Simulation summary

Calculations on Nb1 O6 Ta1 V1 (space group Cm, monoclinic) with DFT-r2SCAN yield a largest spin moment on one atom of 2.598 μB and an energy of mixing from Ta2VO6 and Nb2VO6 in the C2/m structure of -0.628 meV/atom. With DFT-r2SCAN, we obtain for Te_Sb (5-fold site) in a sheet of Au1 S2 Sb2 (1 in 8) (remark: doubtful) a work function of 4.59 eV. Calculations on Nb2 Se1 (space group C2/m, monoclinic) with DFT-HSE06 yield a calculated band gap of 0.00 eV. Calculations on a Pt1 Rh4 Ta5(110) slab (space group P4/mmm, tetragonal) (6.0 Å film) with DFT-r2SCAN yield a mean distance to the nearest neighbour of 2.682 Å, a distance between the film's outermost nuclei of 3.999 Å and a shortest distance between two atoms of 2.608 Å. Calculations on a B1 Bi1 O3(100) slab (space group P2_1/c, monoclinic) (12.4 Å film) with DFT-HSE06 yield a surface energy of 0.19 J/m2. Calculations on an Au4 Mg3 Zn1(110) slab (space group P4/mmm, tetragonal) (11.5 Å film) with r²SCAN+SOC (remark: doubtful) yield a density of states within about 0.2 eV of the Fermi level of 0.334 states/eV per atom. With r²SCAN+SOC, we obtain for neutral Nb_Hf (next to 2 C and 4 N) in C1 Hf2 N3 Nb2 (space group P4/mmm, tetragonal) (32-atom cell) a density of states within about 0.4 eV of the Fermi level of 0.382 states/eV per atom. With DFT-PBEsol, we obtain for Bi_Hg (next to 1 Se and 3 Te) in Cd1 Hg3 Se1 Te3 (space group Amm2, orthorhombic) (1 in 12) a calculated gap between filled and empty levels of 0.000 eV. With HSE06+D3(BJ), we obtain for Ga2TeS (space group Cm) a calculated band gap of 1.34 eV. Calculations on a Ni3 W1(10-10) slab (space group P6_3/mmc, hexagonal) (8.7 Å film) with DFT-HSE06 yield a density of states within about 0.2 eV of the Fermi level of 0.311 states/eV per atom. With DD-r²SCANH, we obtain for Sb_Se in Al2 As1 Cu1 Se2 (space group I-4m2, tetragonal) (1 in 10) (remark: doubtful) a calculated widest gap near the Fermi level of 0.912 eV. With DFT-HSE06, we obtain for a Pb1 Se5 Sn4(100) slab (space group C2/m, monoclinic) (18.3 Å film) (remark: doubtful: the cells may differ in a second way, such as a distortion that only some of them made, so their differences needn't come from the stated change) a calculated smallest direct gap of 0.414 eV.